Simulation summary

HfO2(-111) (monoclinic, hydroxylated, terminal OH 2.3/nm², bridging OH 2.3/nm²), band of the antisymmetric Hf-O stretch of O bonded to three Hf (mixed with the skeletal bend at Hf bonded to Br and six O; one mode per cell) at the reacting site after the step O-H* + HfBr4 → O-HfBr3* + HBr, cell area 1.3 nm² by rev-vdW-DF2 (remark: the product may have lower forms) -> mean length of the stretching bonds 2.022 Å
aqueous cleavage of the Si-Ge bond of Si(OSiH3)2(GeH3)-GeH3 (a cluster model of SiGe under its native oxide) by HF, with 3 extra explicit water molecules and 1 M etchant, via an associative route by r²SCAN-D4/SMD//B3LYP-D4 (remark: this method missed its lab check; in ωB97M-V/SMD it lies below a neighboring minimum, so is no barrier from that side) -> Gibbs energy of the third transition state relative to the separated reactants (H transfer, 25 °C) 25.6 kJ/mol